{"formula": "LaAgIn3", "sg": "C2/m", "xc": "r2SCAN meta-GGA", "DOS at EF [per eV per atom]": 0.39}